ScBiS3 (P21/m), (100) surface, 18.3 Å film
functional: HSE06
surface energy per unit area: 0.59 J/m²

Au5Ag4Zn (P4/mmm), (101) surface, 11.4 Å film
functional: SevenNet-0 (machine-learned potential)
surface energy per unit area: 0.82 J/m²

trigonal In3AlN3P (P3m1), (11-20) face, film 5.3 angstroms in thickness
functional: r2SCAN
surface energy per unit area: 0.86 J/m²

TiNb2Mo (Fm-3m), (110) surface, 9.1 Å film
functional: r2SCAN+SOC
remark: doubtful: it includes the strain energy of another functional's geometry
surface energy per unit area: 2.25 J/m²

monoclinic Sc3AsTe (P2_1/m), (010) face, film 7.9 angstroms in thickness
functional: HSE06
remark: doubtful: it includes the strain energy of another functional's geometry
surface energy per unit area: 1.20 J/m²

orthorhombic YHfNi2Al4 (Amm2), (010) face, film 8.1 angstroms in thickness
functional: PBEsol
surface energy per unit area: 1.94 J/m²

hexagonal Ru3Ir (P-6m2), (11-20) face, film 8.1 angstroms in thickness
functional: PBEsol
surface energy per unit area: 3.88 J/m²

tetragonal RaFAt (P4/nmm), (101) face, film 8.3 angstroms in thickness
functional: r2SCAN+rVV10+SOC
remark: doubtful: it includes the strain energy of another functional's geometry
surface energy per unit area: 0.45 J/m²